Computed values

Formula; Space group; System; Theory; Remark; Result
AlN in the flat-layer P6_3/mmc-type hexagonal structure (planarity imposed), with Ga on 4.17% and Lu on 4.17% of cation sites; -; fully relaxed Al₄₄Ga₂Lu₂N₄₈ supercell, one special quasi-random structure; DFT-r2SCAN; not checked against measurements; "a 3.321 Å; lattice constant c 4.198 Å"
Mo₃Si; Pm3̄n, No. 223; Cr₃Si-type phase, stretched in the [110] direction under uniaxial stress conditions; DFT-r2SCAN; -; "stiffness of the softest long-wavelength acoustic mode at a tensile strain of 12.5% 54.6 GPa; stiffness of the softest long-wavelength acoustic mode at a tensile strain of 17.5% 29.9 GPa"
Si₄O₅N₂ in the amorphous state; -; reaction Si-N + HBr → Si-Br + H-N of one molecule with one Si-N bond, one reaction site picked for a low-lying product, bond length 1.75 Å, first shell of the attacked Si: 2 O and 2 N, of the leaving N: 3 Si at 88° and 137° to the bond; PBE0-D3(BJ) on r2SCAN+rVV10 geometries; "the same calculation in r2SCAN+rVV10 missed its lab check on reaction energies; a learned potential made the glass"; energy of reaction from the separated gas molecule and glass, negative when energetically favored -1.60 eV
monoclinic HfO₂; P2₁/c, No. 14; C atom occupying an O lattice site neighboring a Zr atom occupying a Hf lattice site, charge -1, spin 1/2, on the O site with 4 Hf at a mean 2.20 Å, about C1 symmetry, nucleus: Hf with 6 O at 2.08 to 2.24 Å and 1 C at 2.21 Å, 2.21 Å from the atom with the most spin; DD-PBE0 on HSE06 geometries; "this charge is never the stable one; the isotropic part lacks core polarization"; "isotropic hyperfine coupling constant of ¹⁷⁷Hf -19.7 MHz; ¹⁷⁷Hf anisotropic hyperfine parameter b (A∥ = a + 2b) -0.70 MHz"
amorphous In-Zn oxide (In:Zn = 1:2); -; "In atom (bonded to 5 O; 3.65 Å from the defect) at an O vacancy holding one H (charge +1; as H on metal; the missing O was bonded to 2 In and 2 Zn; nearest metals Zn at 2.0 Å, In at 2.1 Å, Zn at 2.1 Å, In at 2.5 Å and Zn at 2.9 Å)"; DFT-r2SCAN; "not checked against measurements; a learned potential made the glass; without the cell's charged background, about 0.2 eV higher per unit of positive charge; with the core hole its sign may differ"; "initial-state In 1s binding energy relative to the average for indium in the defect-free film -0.03 eV; defect-induced initial-state shift in the In 1s binding energy of the same atom -0.09 eV"
3R-MoS₂; -; interstitial Ar atom; r2SCAN+rVV10 with HSE06 band edges; a lower state may be missing; only thermodynamically stable charge state 0.00 e
vapor-phase conversion of RuHF₄ and SiH₄ into RuH₂F₃ and SiH₃F by exchange of ligands; -; -; ωB97X-D3(BJ); -; "activation entropy at 298 K and 1 bar from separated reactants, quartet path -131.6 J/(mol K); ZPVE correction to ΔH‡ (quartet path, separated-reactant reference) 4.6 kJ/mol"
zinc-blende SiGe; F4̄3m, No. 216; Ag atom occupying a Si lattice site, atomically ordered alloy, net magnetization 2 μB/cell (q = +1), 1 μB/cell (q = 0); DD-r2SCAN; "the spin is unsure; such barriers missed their lab check, and real ones can be far lower"; Marcus barrier for hole capture in charge state 0 0.10 eV
theta-Al2O3; C2/m; N on O's site next to Si on Al's site, charge +1, spin 1/2, on the Al site with 4 O at a mean 1.77 Å and the O site with 3 Al at a mean 1.79 Å, about C1 symmetry, nucleus: Si with 3 O at 1.64 to 1.67 Å and 1 N at 1.72 Å, part of the defect, 1.72 Å from the atom with the most spin; DD-PBE0 on HSE06 geometries; -; site spin magnetisation (Voronoi-cell integration) 0.006 electrons
the reaction CH2N* → HCN* + H* on Ru/Si-terminated CsCl-type RuSi(110) precovered with 14.4 Si per nm²; -; 0.97 nm² cell; harmonic transition-state theory on optB88-vdW//rev-vdW-DF2; the same calculation in rev-vdW-DF2 missed its lab check on clean surfaces' barriers; "log10 of the forward rate constant in s⁻¹ at 200 °C -5.0; log10 of the forward rate constant in s⁻¹ at 300 °C -1.8; log10 of the forward rate constant in s⁻¹ at 400 °C 0.5"
amorphous Ga-Zn-O with Ga:Zn = 2:1; -; "Zn atom (bonded to 4 O; 3.13 Å from the defect) at interstitial H (charge +1; as a hydroxyl; nearest metals Ga at 2.4 Å, Ga at 2.4 Å, Ga at 2.6 Å, Ga at 2.9 Å and Ga at 2.9 Å)"; DFT-r2SCAN; "not checked against measurements; a learned potential made the glass; includes a lasting rearrangement of the glass; without the cell's charged background, about 0.2 eV higher per unit of positive charge; with the core hole its sign may differ"; "initial-state Zn 1s binding energy relative to the average for zinc in the defect-free film 0.23 eV; defect-induced initial-state shift in the Zn 1s binding energy of the same atom 0.17 eV"
reaction ZrCpCl3* → ZrCpCl2* + Cl* on Si-terminated ZrSi2(021) (axes c < a < b); -; -; optB88-vdW//rev-vdW-DF2; this method puts whole depositions too far uphill; ΔE_rxn (species adsorbed separately) -0.93 eV
cleavage of the Si–O bond by the oxygen atom of NH₂OH in a SiF₃-OSiH₃ cluster representing SiO₂ in water; -; plus 3 explicit H2O, etchant conc. 1 M, proceeding associatively; PBE0-D3(BJ)/SMD//B3LYP-D4; "this method missed its lab check; in ωB97M-V/SMD it lies below a neighboring minimum, so is no barrier from that side"; "Gibbs free energy change at 25 °C from the separated reactants to transition state 4 (in which 2 H transfers occur) 19.3 kJ/mol; ΔG‡ of TS5 measured from the separated reactants (H-transfer step, 25 °C) 18.1 kJ/mol"
In₂O₃ in the amorphous state; -; "O atom (bonded to 3 In; to 4 In without the defect; 3.25 Å from the defect) at interstitial H (charge +1; as a hydroxyl; nearest metals In at 2.5 Å, In at 2.6 Å, In at 2.7 Å, In at 2.8 Å and In at 3.0 Å)"; DFT-r2SCAN; "such values missed their lab check; a learned potential made the glass"; "¹⁷O QCC (C_Q) 2.70 MHz; electric field gradient asymmetry parameter 0.54"
polar Pca2₁ HfO₂ containing Y on 6.25% of cation sites together with compensating O-site vacancies on 1.56% of O sites; -; εxx = εyy = -2% referred to the polar phase's (111) plane, this phase's own lowest-energy orientation, one SQS realization, Hf₃₀Y₂O₆₃; DFT-r2SCAN; not checked against measurements; "pseudocubic short-axis length 5.023 Å; intermediate-length cell edge in the pseudocubic setting 5.057 Å; largest pseudocubic lattice parameter 5.211 Å"
reaction Rh(CH2CHCHCH2)(Cp)* → Rh(Cp)* + CH2CHCHCH2* on Rh(111) precovered with 7.6 CO per nm²; -; 1.57 nm² surface supercell; rev-vdW-DF2; "this method missed its lab check on clean surfaces' barriers; a lower path may have been missed; DFT didn't follow the whole path"; ETS − E(gas-phase reactant) -1.39 eV
amorphous TiSi2O6; -; reaction Ti-O + NH3 → Ti-NH2 + H-O of one molecule with one Ti-O bond, at one 1.79 Å bond picked as typical, with the attacked Ti bonded to 4 O, and the leaving O to 1 Si and 1 Ti at an angle of 129° to the bond; PBE0-D3(BJ) on r2SCAN+rVV10 geometries; "barely checked against measurements; a learned potential made the glass; probably about 0.2 eV too low, to judge by coupled cluster on molecules; the search is unsure in glasses with a metal; the attacked bond doesn't fully break"; ETS (vs. free gas + empty glass) 1.08 eV
amorphous multicomponent oxide with In, Ga and Zn cations in a mole ratio of 2:1:2; -; O atom (bonded to 2 In and 1 Zn at 1.95 to 2.07 Å), quenched, defect-free, sample ID 7; HSE06 on r2SCAN geometries; "such values missed their lab check; a learned potential made the glass; the sign means little, as η is near 1"; ¹⁷O QCC (C_Q) -5.36 MHz
the gas-phase ligand exchange IrCl(CO)3 + SiH2I2 → IrI(CO)3 + SiH2ClI; -; -; PW6B95-D3(BJ)//ωB97X-D3(BJ); not checked against measurements; singlet TS enthalpy relative to isolated reactants (T = 298 K) 45.6 kJ/mol
aqueous cleavage of the Si-O bond of Si(OH)3-OB(OH)3⁻ (a cluster model of borosilicate glass) by HF2⁻ with NH4⁺; -; associative route in 1 M pre-associated etchant with 3 extra explicit solvent waters; ωB97M-V/SMD//B3LYP-D4; this method missed its lab check; electronic energy of the post-reactive complex measured from the reactants at infinite separation -76.0 kJ/mol
Cu₂O; Pn3̄m, No. 224; Mg atom occupying a Cu lattice site, M_tot = 0 μ_B at q = +1, M_tot = 1 μ_B at q = 0; DFT-HSE06; it has rearranged away from the named sites; "(+1/0) CTL above the VBM 1.52 eV; (+1/0) CTL below the CBM 0.51 eV"
a free-standing (100) film of 6 cation layers cut from body-centred tetragonal (P42/mnm) AlN; -; indexed on a 5.3 × 5.3 × 3.1 Å cell, 2×1 cell, with 3 H2O taken up on each face per 33 Å² cell; r2SCAN on r2SCAN+rVV10 geometries; "not checked against measurements; sensitive to the arrangement of H"; absolute vacuum-level difference between the two surfaces 0.00 eV
GaN; -; Li atom occupying a Ga lattice site neighboring a Mg atom occupying a Ga lattice site, lowest-energy configuration for each charge state; DFT-r2SCAN; "the pair may not be bound; not checked against measurements"; "(-1/-2) CTL above the VBM 0.66 eV; pressure coefficient of ε(-1/-2) − EV 1 meV/GPa; pressure coefficient of EC − ε(-1/-2) 35 meV/GPa"
Sb at the coincidence interface of Mo(110) with Al-terminated α-Al2O3(0001); -; most stable site, one solute atom per 0.77 nm², matched at 11:4 surface cells, rotated by 7.1°, Al2O3 strained by 2.4% and -3.9%; DFT-r2SCAN; an idealized interface, with no sites tried inside the Al2O3; "minimum Sb-Mo distance from the solute 2.79 Å; minimum Sb-Al distance from the solute 3.03 Å; minimum Sb-O distance from the solute 3.48 Å; Bader charge of solute Sb -0.58 e; antimony solute atomic volume from Voronoi analysis 19.4 Å^3"
orthorhombic Hf0.5Zr0.5O2 between W(001) electrodes with 6.0 more O per nm²; -; "Hf atom (bonded to 6 O at 2.01 to 2.23 Å; 2.1 Å from the defect's centre; 3.1 Å into the orthorhombic Hf0.5Zr0.5O2 from the electrode's outer plane that the polarization points away from) at an O vacancy (1.4 Å outside the electrode's outer plane that the polarization points away from) in a stack"; LAK ΔSCF on r2SCAN geometries; "atoms' shifts narrowly missed their lab check; one small model of the interface; the stack has a lower, rebuilt form; atoms move off their sites; the defect has rebonded away from its first site; the shift's zero is unsure by a few tenths of an eV; the frozen core made Hf's shifts 21% too large in test molecules"; ΔEB(Hf 4f) relative to the mean defect-free o-Hf₀.₅Zr₀.₅O₂ line at 3–5.5 Å from the metal -0.35 eV
amorphous In-Ga-O with In:Ga = 2:1; -; "In atom (with a share of the trapped electrons; neighbours O at 2.17, 2.19, 2.24 and 2.30 Å; nearest metal In at 2.86 Å; 5.88 Å from the defect) at interstitial H (charge -1; as a hydroxyl; nearest metals In at 2.6 Å, In at 2.6 Å, In at 2.8 Å, In at 2.9 Å and In at 3.3 Å)"; DFT-r2SCAN; "a learned potential made the glass; metals trap two of the electrons, and in HSE06 such forms are almost never as stable as charge +1"; additional s electron count in the atom's sphere compared with its defect-free value 0.10
wurtzite ZnO; P63mc; interstitial Fe, in the lowest form on its migration path; DFT-r2SCAN; "a rival form or path lies close; not checked against measurements"; "relaxation volume for q = +2, EF at the VBM 16.6 Å^3; relaxation volume of the defect with charge +2, electron chemical potential at the CBM 19.9 Å^3"
Ga(OH)₂(H₂O)-AsH₂ + Cl₂ reaction in water (Ga–As bond oxidation, cluster model of GaAs); -; explicit solvation by 3 extra waters, 1 molar etchant, oxidation in more than one elementary step; ωB97M-V/SMD//B3LYP-D4; "this method missed its lab check; no saddle was found, so a constrained structure stands in for it; includes the metal's uptake of water; the metal may hold too few waters"; electronic energy of the first transition state relative to the separated reactants (As-Cl forms and Cl-Cl breaks) -61.8 kJ/mol
an O vacancy with added S near the interface of amorphous HfO2 on amorphous In2O3; -; 0.0 Å into the amorphous HfO2 from interface 1; HISS; "one site in one model; a metastable level in HSE06; the same calculation in HSE06 missed its lab check"; trap energy ET − EV for the +1/0 transition, with respect to the a-In₂O₃ valence band 1.55 eV
bare Cu(111) surface; -; one impact of a neutral 25 eV Xe atom, normally incident on a substrate at 0 K, aimed 0.1 Å off the outermost copper atom, along a line 0.10 Å from top-layer copper and 1.36 Å from copper 2.1 Å beneath the top, when the projectile experiences its largest force; r2SCAN+rVV10 on r2SCAN geometries; "not checked against measurements; one trajectory, not a mean"; potential energy referenced to the undisturbed surface and a distant projectile 9.22 eV
WC; P-6m2; Ca migration by the vacancy mechanism, on W's site, paired with a vacancy of W; optB86b-vdW on r2SCAN geometries; "the same calculation in r2SCAN missed its lab check; may not be converged with the cell's size"; Q at fixed vacancy concentration 2.91 eV
partially Br-substituted Si(111):H (one H per top Si atom, 5.2 H nm⁻² exchanged for Br); -; surface unit cell of 1.15 nm²; HSE06//r2SCAN+rVV10; r2SCAN+rVV10 missed its lab check on level shifts; "valence band maximum of the slab's upper half relative to vacuum -5.90 eV; LUMO level of the upper half of the slab relative to vacuum -4.22 eV"